Computed values

According to HSE06, the (Zr_Al + Si_Al) complex in wurtzite aluminum nitride [P63mc] (+1 charge state, S = 1/2, symmetry close to C1) has a spin population summed over all Al atoms of 0.15 electrons, a spin population summed over all N atoms of 0.22 electrons, a spin population summed over all Si atoms of 0.01 electrons and a spin population summed over all Zr atoms of 0.61 electrons.

According to HSE06, the (Y_Al + La_Al) complex in α-alumina [R-3c] (-1 charge state, S = 1/2, symmetry close to C1) has a spin population summed over all Al atoms of 0.09 electrons, a spin population summed over all La atoms of 0.23 electrons, a spin population summed over all O atoms of 0.38 electrons and a spin population summed over all Y atoms of 0.30 electrons.

At the HSE06 level, the (Mg_C + Al_C) complex in cubic carbon (C) [Fd-3m] (defect charge +1, total spin 1, approximate point group C3v) shows a spin population summed over all Al atoms of 0.00 electrons, a spin population summed over all C atoms of 1.90 electrons and a spin population summed over all Mg atoms of 0.10 electrons.

According to DD-PBE0 on HSE06 geometries, Al on Ti's site next to interstitial H in anatase TiO2 [I41/amd] (charge +1, spin 1/2, about Cs symmetry) (remark: a lower, rearranged state exists) has a spin population summed over all Al atoms of -0.01 electrons, a spin population summed over all H atoms of 0.00 electrons, a spin population summed over all O atoms of 1.05 electrons and a spin population summed over all Ti atoms of -0.04 electrons.

At the PBEsol on HSE06 geometries level, the (N_O + Al_Hf) complex in HZO (HfZrO4) [Pc] (polar orthorhombic polymorph, (001) planes occupied alternately by hafnium and zirconium, net charge -1, electron spin 1/2, at the oxygen position averaging 2.11 Å from 2 Hf and 1 Zr, symmetry close to C1) (remark: this charge is never the stable one) shows a spin population summed over all Al atoms of 0.00 electrons, a spin population summed over all Hf atoms of 0.00 electrons, a spin population summed over all N atoms of 0.80 electrons, a spin population summed over all O atoms of 0.21 electrons and a spin population summed over all Zr atoms of 0.00 electrons.

According to r²SCAN on HSE06 geometries, Al on Ga's site next to Mg on Ga's site in beta-Ga2O3 [C2/m] (charge +1, spin 1, on the Ga site with 6 O at a mean 2.00 Å and the Ga site with 6 O at a mean 2.00 Å, about C1 symmetry) has a spin population summed over all Al atoms of -0.01 electrons, a spin population summed over all Ga atoms of -0.03 electrons, a spin population summed over all Mg atoms of -0.01 electrons and a spin population summed over all O atoms of 2.05 electrons.

At the PBEsol on HSE06 geometries level, the (Ge_Si + Al_Si) complex in 4H-silicon carbide (S = 1/2 defect in 4H, Q = 0, occupying two Si_h sites, ~C1 symmetry) (remark: probably depends on the cell's size) shows a spin population summed over all Al atoms of 0.02 electrons, a spin population summed over all C atoms of 0.91 electrons, a spin population summed over all Ge atoms of 0.01 electrons and a spin population summed over all Si atoms of 0.07 electrons.

At the PBEsol on HSE06 geometries level, the (Nb_Sn + Al_Sn) complex in tetragonal rutile tin dioxide (charge state +1, total spin 1/2, point group approx. Cs) shows a spin population summed over all Al atoms of -0.01 electrons, a spin population summed over all Nb atoms of 0.00 electrons, a spin population summed over all O atoms of 1.03 electrons and a spin population summed over all Sn atoms of -0.03 electrons.

According to PBEsol on HSE06 geometries, the (Hf_Zr + Al_Zr) complex in baddeleyite (zirconia) (0 charge state, S = 1/2, symmetry close to C1) (remark: a lower, rearranged state exists) has a spin population summed over all Al atoms of -0.01 electrons, a spin population summed over all Hf atoms of 0.00 electrons, a spin population summed over all O atoms of 1.04 electrons and a spin population summed over all Zr atoms of -0.03 electrons.